Simulation summary

GdxHo1−xTaO4 (x = 0.5) in No. 13, disordered solid solution; r2SCAN meta-GGA; average magnitude of the local Gd spin moment (atomic spheres, Ho 4f moments excluded) 6.87 μ_B